DFT results

Crystal	Space group	System	Method	Remark	Isotropic ⁵¹V hyperfine coupling a [MHz]	Axial ⁵¹V hyperfine coupling b (A∥ = a + 2b) [MHz]
4H-SiC	P63mc	Cl on C's site next to vanadium (V, which isn't a vacancy) on Si's site, 4H polytype, charge +1, spin 3/2, on the quasi-cubic site of C and the quasi-cubic site of Si, about Cs symmetry, nucleus: V with 4 C at 1.98 to 2.43 Å and 1 Cl at 2.35 Å, part of the defect and with the most spin	r2SCAN on HSE06 geometries	transition-metal guests' couplings missed their lab check; the orbital term is left out, and may be large	-35.6	24.8
β-gallia	-	substitutional vanadium impurity at the gallium site, charge 0, spin 1, on the Ga site with 6 O at a mean 2.00 Å, about Cs symmetry, nucleus: V with 6 O at 1.95 to 2.09 Å, part of the defect and with the most spin	r2SCAN on HSE06 geometries	transition-metal guests' couplings missed their lab check; the orbital term is left out, and may be large	-98.5	30.5